Calculated properties

Formula; Case; Functional; Remark; Result
amorphous InGaZnO4 cooled from the melt at 270 K/ps; "In atom (bonded to 6 O; 3.73 Å from the defect) at interstitial H (charge +1; as a hydroxyl; nearest metals Ga at 2.3 Å, Ga at 2.5 Å, In at 3.2 Å, Ga at 3.4 Å and In at 3.5 Å)"; r2SCAN; "such values missed their lab check, which had only other elements; a learned potential made the glass; includes a lasting rearrangement of the glass"; "C_Q (e²qQ/h) of ¹¹⁵In -174 MHz; quadrupolar asymmetry parameter ηQ 0.66"
amorphous ternary oxide containing indium and zinc in a mole ratio of 2 to 1; "In atom (with a share of the trapped electrons; neighbours O at 2.04, 2.18 and 2.31 Å; nearest metal In at 2.71 Å; 3.06 Å from the defect) at interstitial H (charge -1; as a hydroxyl; nearest metals Zn at 2.2 Å, In at 2.6 Å, Zn at 2.9 Å, In at 3.1 Å and In at 3.1 Å)"; LAK on r²SCAN geometries; "such values missed their lab check, which had only other elements; a learned potential made the glass; the structure isn't a minimum in HSE06; it may ionize in a larger cell; metals trap two of the electrons, and in HSE06 such forms are almost never as stable as charge +1; includes a lasting rearrangement of the glass"; "C_Q (e²qQ/h) of ¹¹⁵In -442 MHz; quadrupolar asymmetry parameter ηQ 0.63"
amorphous ternary oxide containing indium and gallium in a mole ratio of 3 to 1; "In atom (bonded to 6 O; 2.52 Å from the defect) at interstitial H (charge +1; as a hydroxyl; nearest metals Ga at 2.4 Å, In at 2.5 Å, Ga at 2.5 Å, In at 2.5 Å and In at 2.6 Å)"; LAK on r²SCAN geometries; "such values missed their lab check, which had only other elements; a learned potential made the glass; the structure isn't a minimum in HSE06"; C_Q (e²qQ/h) of ¹¹⁵In -194 MHz
amorphous InGaZnO_x (In/Ga/Zn molar ratio 2/1/1); "In atom (bonded to 6 O; to 5 O without the defect; 3.94 Å from the defect) at an O vacancy (charge +2; the missing O was bonded to 1 In, 1 Ga and 2 Zn; nearest metals Zn at 1.9 Å, In at 2.4 Å, Zn at 2.8 Å, Ga at 2.8 Å and Ga at 3.6 Å)"; HSE06 on r²SCAN geometries; "such values missed their lab check, which had only other elements; a learned potential made the glass; includes a lasting rearrangement of the glass; the sign means little, as η is near 1"; C_Q (e²qQ/h) of ¹¹⁵In 235 MHz